Experiment gives MoCaO4 (I41/a) a shear modulus of 40 GPa, a Young's modulus of 103 GPa, a C11 of 145 GPa (tetragonal, single crystal, 298 K), a C12 of 68.61 GPa (single crystal), a C13 of 44.8 GPa (single crystal, 293 K) and a C33 of 126 GPa (single crystal, 293 K). With PET-OMat-S (machine-learned potential), we obtain for scheelite-type MoCaO4 a shear modulus (VRH average) of 31.93 GPa, an E_Hill of 83.57 GPa, a second-order elastic constant C11 of 125.7 GPa, a second-order elastic constant C12 of 55.77 GPa, a second-order elastic constant C13 of 46.08 GPa and a second-order elastic constant C33 of 110.8 GPa.
Calculations on V_{Te} (q = 0) in a sheet of PdCr2Te6 (36-atom cell, from the pure elements) with r²SCAN+rVV10 (remark: doubtful: it includes the strain energy of another functional's geometry) yield a defect formation energy of 1.45 eV.
Calculations on Sr_{Ba} in In4ZnBa [P2_1/m] (1 in 4) with HSE06 hybrid DFT yield a ΔE_sub of 0.24 eV.
Calculations on a 2D sheet of Al2Mg2Se5 [P-3m1] (2 layers) with r2SCAN meta-GGA yield a valence band maximum below the vacuum level of 5.15 eV.
Calculations on Se_{Cl} (6-fold site) in ordered Cs0.5Li0.5Cl [P4/nmm] (1 in 16) with r2SCAN meta-GGA yield a net spin magnetisation per cell of 1 Bohr magnetons and a highest spin moment of any atom of 0.595 Bohr magnetons.
Calculations on Hf3Ba3As5P [Cm] with GGA-PBEsol yield a polycrystalline P-wave velocity of 4.113 km s⁻¹, a polycrystalline shear wave velocity of 2.344 km s⁻¹ and a Debye temperature from elastic constants of 264.5 K.
Calculations on the (010) surface plane of RbCO2 [Pbam] (22.6 Å film) with TASK yield a WF of 3.49 eV.
Calculations on P_{O} (next to 1 W) in WBi6O12 [R-3] (1 in 24) with GGA-PBEsol yield a net spin magnetisation per cell of 1 Bohr magnetons and a highest spin moment of any atom of 0.377 Bohr magnetons.